DFT results

Within r2SCAN meta-GGA, an O atom (bonded to 3 In and 1 Ga; 3.49 Å from the defect) at an O vacancy holding one H (charge -1; as H on metal; the missing O was bonded to 1 In, 1 Ga and 1 Zn; nearest metals Zn at 1.6 Å, In at 2.0 Å, Ga at 2.5 Å, Zn at 3.1 Å and Zn at 3.5 Å) in a-InGaZnO4 cooled at a rate of 270 × 10¹² K/s (remark: not checked against measurements; a learned potential made the glass; it may ionize in a larger cell; metals trap two of the electrons, and in HSE06 such forms are almost never as stable as charge +1; includes a lasting rearrangement of the glass; without the cell's charged background, about 0.2 eV higher per unit of positive charge; with the core hole its sign may differ) is found to have an initial-state O 1s binding-energy shift (relative to its element's mean in the defect-free film) of 0.04 eV and an initial-state O 1s binding-energy shift (relative to the same atom without the defect) of 0.13 eV.